DFT-PBEsol gives Pb₂Sn₂HgS₅ (Cm) an atomic volume of 24.5 Å^3/atom. DFT (r2SCAN) predicts that Hf₂SiO (P6₃/mmc) has a lattice parameter a of 3.029 angstrom, a lattice parameter c of 14.60 angstrom, a ρ_calc of 11.49 g/cm³, a mean nearest-neighbor separation of 2.423 angstrom, a shortest Si–neighbor distance in the first coordination shell of 2.763 angstrom and a longest Si–neighbour distance in the first coordination sphere of 3.029 angstrom. vdW-DF3-opt1 predicts that Ta₂MoCB₂ (Pm) has a density of states within about 0.2 eV of the Fermi energy of 0.370 states/eV per atom. DFT-PBEsol predicts that MgTi₂Rh₃ (P4/mmm) has a lowest optical phonon frequency at Γ (imaginary shown as negative) of 102.2 cm^-1, a phonon resistivity ρph perpendicular to c at T = 300 K of 34.27 micro-ohm cm, a ρc (phonon-limited, 300 K) of 111.4 micro-ohm cm, an electron-phonon coupling constant λ of 0.562 and an electronic mean free path ℓ at 300 K of 6.258 nm. WC gives Sc₂InBN₄ (Pm) a reciprocal of the direction-averaged inverse hole effective mass of 0.789 m_e. HSE06+D3(BJ) predicts that black P (Cmce) (+1.5% shear strain between [100] and [001]) has a lowest optical phonon frequency at Γ (imaginary shown as negative) of 71.04 cm^-1. PET-MAD-S 1.6 (machine-learned potential) predicts that ordered Sn₀.₄Ge₀.₆ (R3̄m) has a formation energy from the elements of 0.07 eV/atom. GFN1-xTB (tight binding) gives zinc-blende InP (F-43m) (+1.2% shear strain between [110] and [001]) an E_strain of 0.397 meV per atom and a shearing stress of 0.403 GPa. PET-OMat-S (machine-learned potential) predicts that Zr₂NbNi₂ (Immm) (remark: without LO-TO splitting) has a top zone-centre optical mode of 260 cm^-1. vdW-DF3-opt1 predicts that Ru₄Zn₂SnGe (P4/mmm) (remark: doubtful: it includes the strain energy of another functional's geometry) has a formation energy from the elements of -0.06 eV/atom. r²SCAN+rVV10 predicts that Y2Ni2Si (Immm) (on the lattice of Sc2Ni2Si) has a calculated VBM–CBM gap of 0.00 eV. DFT-PBEsol predicts that MgHg₃SSe₂Te (Cm) (under biaxial strain of +2.4% in the (100) plane, other dimensions fixed) has a lowest optical phonon frequency at Γ (imaginary shown as negative) of 26.08 cm^-1. hybrid DFT (HSE06) predicts that In₃Al₂SbAs₄ (R3m) has an atomic volume of 27.4 Å^3/atom. DFT (r2SCAN) predicts that GdCuMnGe₂ (I4̄m2) (under biaxial strain of -3.6% in the (100) plane, other dimensions fixed) (remark: without LO-TO splitting) has a top zone-centre optical mode of 295 cm^-1. PBEsol+D3(BJ) gives MgCdZn₂O₄ (I4̄m2) (remark: doubtful: the gap is so narrow that the bands may be inverted) a reciprocal of the direction-averaged inverse hole effective mass of 0.668 m_e. SCAN gives LaSc2O4I (P4/mmm) (remark: doubtful: the cell isn't fully relaxed) an atomic volume of 17.2 Å^3/atom. r²SCAN+SOC gives PtZn2Si (P63/mmc) (on the lattice of PtZn2Al) a density of states within about 0.2 eV of the Fermi energy of 0.193 states/eV per atom. hybrid DFT (HSE06) gives Zr₂LiAu (P4/mmm) a calculated VBM–CBM gap of 0.00 eV. DD-RSH-CAM predicts that KAgF₆ (R3̄m) (at a pressure of 1.5 GPa) has a calculated lowest direct band-gap energy E_dir of 6.197 eV. PET-OMat-S (machine-learned potential) predicts that Co₃Ga₂Ge₂ (Immm) has a formation energy from the elements of -0.20 eV/atom. optPBE-vdW gives Mn₂GaSi (P4/mmm) a net magnetization of 1.05 μB/atom. DFT (r2SCAN) gives HfNb₂MoC₄ (P2/m) a density of states within about 0.2 eV of the Fermi energy of 0.326 states/eV per atom. SevenNet-l3i5+D3(BJ) (machine-learned potential) gives Hf₃Te₂SeH₃I₃ (Cm) an atomic volume of 20.8 Å^3/atom. DFT (r2SCAN) gives Ti₂Ge₂O₇ (C2/m) (in the Ti₂Si₂O₇ lattice) (remark: doubtful: it relaxed to a cell whose proportions differ from the given one's by over 8%) a net magnetization of 0.18 μB/atom.